Computed values

Q: What does DFT-PBEsol give for monoclinic ordered Sn0.375Si0.125Ge0.5 (Cm) (under uniaxial strain of -1.5% in the [001] direction) (remark: without LO-TO splitting)?
A: The highest phonon wavenumber at q = 0 (without LO–TO splitting) is 333 cm⁻¹.

Task: estimate the DFT-r2SCAN result for Hg2Cd2Se3Te (Pm) (+1.5% biaxial strain in the (100) plane).
Answer: lowest optical-branch frequency at the BZ center (negative for an imaginary mode) 18.82 cm⁻¹